DFT results

According to HSE06 ΔSCF on r2SCAN+rVV10 geometries, a Cl atom (bonded to Hf; accepting an H bond from O; one of 4 alike) of intact adsorbed HfCl4 on amorphous SiO₂ with a surface OH density of 4.1 nm⁻² (at a coverage of 0.69/nm²) (remark: not checked against measurements; one small patch, and a learned potential made the glass; the surface is metastable, as it has a lower form) has a core-level Cl 2p3/2 binding-energy shift (relative to Cl bonded to Hf in gaseous HfCl4) of -1.98 eV.